First-principles data

crystal & space group & method & remark & electron band mass [m₀] \\
\hline
B$_{5}$N$_{2}$P$_{2}$As & Imm2, No. 44 & EV93 & - & 0.32 \\
Li$_{2}$ReBr$_{2}$Cl$_{4}$ & P$\bar{1}$, No. 2 & r2SCAN+rVV10 & not the ground state; doubtful & 2.06 \\